DFT results

compound; symmetry; case; functional; remark; result
alpha-quartz SiO2(0001) bearing 9.7 geminal silanol groups per square nanometer; -; "N atom (in C12H31N4W; bonded to C and W; N-C 1.43 Å, N-W 1.76 Å) of reacted W(NtBu)2(NMe2)2 (turned into C12H31N4W (with H from the slab, on O)), coverage = 0.70/nm2"; r2SCAN ΔSCF on r2SCAN+rVV10 geometries; "its lab check passed, but had no case like this; other products may be lower"; core-level N 1s binding energy (from the vacuum level of the adsorbate-free surface, calibrated to one measured line) 402.06 eV
free-standing (010) slab of polar orthorhombic (Pca21) ZrO2 with 2 cation layers; -; polar axis: c, surface substitution: one O by 2 F, substitutions per face: 2, cell area: 27 Å²; PBEsol on r2SCAN+rVV10 geometries; "not checked against measurements; the film left that phase as it relaxed, and what it became depends on the search; rough, as the bare film leaves this phase"; energy change from the bare film (per O replaced by 2 F, taking up HF and giving off H2O, negative if favorable) -2.170 eV
additional N atom in a-Ta4N5; -; avg. over cells, w/o ZPE; PBEsol on rescaled r2SCAN geometries; "not checked against measurements; the glass itself settled at a site, which makes this unsure; a most stable site has a host atom moved to another place, and a lower one may have been missed; an unconverged hop may be higher; exchange with the host's own atoms wasn't searched, and may be easier; for H in metallic glasses such barriers are mostly above the measured ones; a learned potential made the glass"; activation energy of diffusion 3.58 eV
Ta-doped Rh(100) (one substitutional dopant, site 3.7 Å below the surface); -; -; rev-vdW-DF2; this method missed its lab check on pure metals; substitution energy (Ta taken from solid Ta, Rh returned to solid Rh) -1.87 eV
hydroxylated α-Al2O3(0001), with 15.3 bridging OH per nm²; -; "C atom (in C6H15O3Si; bonded to 3 H and C; one of 3 alike) of the adsorbed product of the step O-H* + Si(OEt)4 → O-Si(OEt)3* + EtOH, coverage 0.73 per nm²"; r2SCAN ΔSCF on r2SCAN+rVV10 geometries; "not checked against measurements; the product may have lower forms"; "core-level C 1s binding-energy shift (relative to C bonded to 3 H and C in gaseous Si(OEt)4) -0.55 eV; initial-state part of the C 1s shift (relative to C bonded to 3 H and C in gaseous Si(OEt)4) 0.16 eV; final-state (screening) part of the C 1s shift (relative to C bonded to 3 H and C in gaseous Si(OEt)4) -0.71 eV"
amorphous 5:1:3 indium-gallium-zinc oxide; -; "O atom (bonded to 2 In and 2 Zn; 3.32 Å from the defect) at an O vacancy (charge +2; the missing O was bonded to 2 In and 1 Zn; nearest metals Zn at 2.0 Å, In at 2.4 Å, In at 2.5 Å, In at 3.4 Å and In at 3.5 Å)"; r²SCAN; "not checked against measurements; a learned potential made the glass; without the cell's charged background, about 0.2 eV higher per unit of positive charge; with the core hole its sign may differ"; "initial-state O 1s binding-energy shift (relative to its element's mean in the defect-free film) 0.31 eV; initial-state O 1s binding-energy shift (relative to the same atom without the defect) -0.01 eV"
neutral As atom interacting with a neutral Cd atom in vacuum; -; energies in the center-of-mass system, collision at zero impact parameter, lowest state found; scalar-relativistic Hartree-Fock; not checked against measurements; "distance of closest approach (at 1 eV) 2.286 Å; distance of closest approach (at 3 eV) 2.035 Å; distance of closest approach (at 10 eV) 1.710 Å; distance of closest approach (at 30 eV) 1.417 Å; distance of closest approach (at 100 eV) 1.130 Å; distance of closest approach (at 300 eV) 0.896 Å"
joint attack of aqueous HF and H3O⁺ on cluster-modeled low-k organosilicate (Si(CH3)3-OSiH3) with Si-O bond rupture; -; explicit solvation by 3 extra waters, 1 molar etchant in preassociated form, direct channel, not via an adduct; DLPNO-CCSD(T)/CBS//B3LYP-D4 plus ωB97M-V/SMD solvation; this method missed its lab check; "Gibbs energy of the reactant complex relative to the separated reactants (25 °C) 25.8 kJ/mol; Gibbs energy of the transition state relative to the separated reactants (Si-F forms, Si-O breaks and 3 H transfers, 25 °C) 87.6 kJ/mol; Gibbs energy of the product complex relative to the separated reactants (25 °C) 9.0 kJ/mol"
indium gallium zinc oxide; P2/m; iridium on the gallium site, Ga and Zn ordered in rows, charge +3, spin 1/2, about Cs symmetry, nucleus: Zn with 4 O at 1.92 to 2.22 Å, 3.46 Å from the atom with the most spin, mean of 2 alike; r2SCAN on HSE06 geometries; the isotropic part lacks core polarization; "isotropic ⁶⁷Zn hyperfine coupling a -1.31 MHz; axial ⁶⁷Zn hyperfine coupling b (A∥ = a + 2b) 0.09 MHz"
hydrogenated amorphous silicon carbonitride (SiCN:H) with 39% H (modelled as Si36N22C28H54); -; reaction Si-CH3 + CH3OH → Si-OCH3 + CH4 of one molecule with one Si-CH3 bond, at one 1.86 Å bond picked for a low transition state, with the attacked Si bonded to 2 N and 2 C, and the leaving C to 3 H and 1 Si at angles of 110°, 111° and 112° to the bond; r2SCAN on r2SCAN+rVV10 geometries; "not checked against measurements; the glass is a bond-switching model"; energy of the molecule beside the bond before it reacts (relative to the free gas and the empty glass) -0.15 eV
a 5-layer stack of BN in Ab Bc Ca Bc Ab stacking; -; sites lettered from the bottom, anions in capitals; r2SCAN+rVV10; not checked against measurements; "valence band maximum relative to the vacuum above (at K) -6.094 eV; share of the valence band maximum on layer 1 from the bottom 50 %; share of the valence band maximum on layer 2 from the bottom 0.00 %; share of the valence band maximum on layer 3 from the bottom 0.00 %; share of the valence band maximum on layer 4 from the bottom 0.00 %; share of the valence band maximum on layer 5 from the bottom 50 %"
hydroxylated (-111) surface of monoclinic HfO2, bearing 2.3 terminal and 2.3 bridging OH groups per square nanometre; -; reaction O-H* + SiMe2(NMe2)2 → O-SiMe2(NMe2)* + HNMe2 (first ligand exchange), 1.31 nm² simulation cell; rev-vdW-DF2//r2SCAN+rVV10; "r2SCAN+rVV10 missed its lab check on barriers; a higher saddle may lie on the way; a lower path may exist; other bonds change too; the barrier may be largely the molecule's release from another site"; reverse barrier (from the adsorbed products) 1.18 eV
clean (0001) facet of Ru; -; "NH3 adsorbed on a full inhibitor layer of acetylacetone (enol) (bound by Hacac → C5H7O2* + ½ H2; 2.5 per nm²), 1.57 nm² periodic slab model"; r2SCAN+rVV10; -; "change in the cell's dipole moment on adsorption (positive if its positive end points outward) 0.16 e Å; change in work function on adsorption -0.18 eV; zero-point correction to the adsorption energy 0.15 eV; harmonic entropy of adsorption (250 °C, 1 bar) -166 J/(mol K)"
wurtzite zinc monoxide; -; vacancy-nitrogen pair (V_{O}–N_{O}), lowest-energy configuration for each charge state; HSE06; not checked against measurements; "relaxation volume (charge -1, Fermi level at the valence band top) -6.3 Å³; relaxation volume (charge -1, Fermi level at the conduction band bottom) -8.9 Å³; slope of the formation energy with tensile biaxial strain in the (001) plane (charge -1, Fermi level at the valence band top) 87 meV/%; slope of the formation energy with tensile strain under uniaxial stress along [100] (charge -1, Fermi level at the valence band top, minimum over orientations) 22 meV/%; slope of the formation energy with tensile strain under uniaxial stress along [100] (charge -1, Fermi level at the valence band top, maximum over orientations) 30 meV/%"
wurtzite GaN; P63mc; interstitial Cu, charge +1; r²SCAN; -; "on-site force constant of Cu (softest direction) 6.2 eV/Å²; on-site force constant of Cu (intermediate direction) 11.1 eV/Å²; on-site force constant of Cu (stiffest direction) 11.1 eV/Å²"
gaseous WH5⁻; -; triplet, anion of: tungsten pentahydride; ωB97X-D3(BJ); -; "zero-point energy 0.734 eV; highest harmonic wavenumber 1923 cm-1"
a-Al2O3/ZnO(11-20); -; "O atom (bonded to 1 Al at 1.77 Å and 2 Zn at 1.96 to 1.97 Å; 0.6 Å into the ZnO from the interface) in a stack"; r2SCAN ΔSCF on HSE06 geometries; "atoms' shifts narrowly missed their lab check; one small model of the interface"; core-level O 1s binding-energy shift (relative to the mean line inside the ZnO) 0.00 eV
bond-breaking step that turns adsorbed AlF2I into adsorbed AlF2 plus iodine adatom on Al/Ir-terminated IrAl(110); -; -; harmonic transition-state theory on r2SCAN+rVV10//rev-vdW-DF2; "the same calculation in rev-vdW-DF2 missed its lab check on barriers; a pose with a barely broken bond is lower; DFT didn't follow the whole path"; "log10 of the forward rate constant in s⁻¹ (200 °C) 12.4; log10 of the forward rate constant in s⁻¹ (300 °C) 12.4; log10 of the forward rate constant in s⁻¹ (400 °C) 12.4"
Si–C bond scission in Si(OSiH3)3-CH3, a molecular model of low-k organosilicate glass, via acidic hydrolysis with H3O⁺ in water; -; reactants plus 3 explicit H2O, etchant conc. 1 M, direct non-adduct route; LC-ωPBE-D3(BJ)/SMD//B3LYP-D4; "this method missed its lab check; probably too high, as the hydronium must stay beside the bond"; "Gibbs energy of the reactant complex relative to the separated reactants (25 °C) 42.7 kJ/mol; Gibbs energy of the transition state relative to the separated reactants (Si-O forms, Si-C breaks and 3 H transfers, 25 °C) 201.2 kJ/mol; Gibbs energy of the product complex relative to the separated reactants (25 °C) -38.4 kJ/mol"
one Pd atom on unsupported monolayer h-BN with a di-vacancy defect; -; -; HSE06+rVV10 on r2SCAN+rVV10 geometries; the same calculation in r2SCAN+rVV10 missed its lab check; "binding energy (at its deepest site, against the free atom, positive if bound) 5.77 eV; energy relative to the free atom (at the transition state for passing through) -5.02 eV; energy relative to an adatom on the pristine sheet (at its deepest site) -4.78 eV; energy relative to an adatom on the pristine sheet (at the transition state for passing through) -4.03 eV"
3C-SiC; F-43m; Sb on C's site, charge +1, no free-carrier scattering, 1e20 defects/cm³; PBEsol (partly with r2SCAN force constants) + T-matrix and Boltzmann transport; "the same calculation in r2SCAN missed its lab check on dopants that give free carriers; the defect's scattering is probably a little low; may not be converged in the phonon mesh"; lattice thermal conductivity at 300 K (with only the defect's force-constant change) 289 W/(m K)
NH2/NH-terminated β-Si3N4(0001) (6.0 NH2 nm⁻², 6.0 NH nm⁻²); -; band of the antisymmetric N-H stretch of hydrogen-bonded NH2 bonded to Hf and Si (one mode per cell) at the reacting site before the step N-HfCl3* + NH3 → N-HfCl2(NH2)* + HCl (earlier: HfCl4 binds at N-H and loses Cl as HCl), slab model with a cell area of 1.5 nm²; r2SCAN+rVV10; such values missed their lab check in r2SCAN+rVV10; "harmonic wavenumber 3468 cm-1; harmonic wavenumber with D in place of H 2549 cm-1"
magnesium monoxide; Fm-3m; pure shear stress on the (110) plane in the [001] direction; r²SCAN; -; "true shear stress (at 21% shear strain) 32.7 GPa; true shear stress (at 24.5% shear strain) 37.5 GPa; true shear stress (at 28% shear strain) 41.6 GPa"
rutile TiO2 with 1 Al for Ti and 1 F for O in 8 formula units; -; lowest arrangement found, (110) film clamped to the lattice of SnO2, space group P1, the ideal rutile cell's axes a ≤ b, single domain at 0 K and fixed strain; GGA-PBEsol; "the same calculation in r2SCAN+rVV10 missed its lab check; the cell is polar, so this may be a frozen ferroelectric's response; undoped rutile TiO2 comes out much too soft"; "lowest principal static permittivity 36.3; middle principal static permittivity 39.4; highest principal static permittivity 73.3"